Calculated properties

When a fluorine interstitial defect next to a substitutional aluminum impurity at the zirconium site in monoclinic zirconium dioxide (space group P21/c) (charge -1, spin 1/2, about C1 symmetry, nucleus: Zr with 7 O at 2.09 to 2.29 Å and 1 F at 2.15 Å, 2.21 Å from the atom with the most spin) is calculated with HSE (remark: this charge is never the stable one; the isotropic part is numerically unsure by about 3 MHz; the isotropic part lacks core polarization), the principal ⁹¹Zr hyperfine value (smallest in size) is 11.8 MHz, the principal ⁹¹Zr hyperfine value (middle in size) is 12.2 MHz and the principal ⁹¹Zr hyperfine value (largest in size) is 14.3 MHz.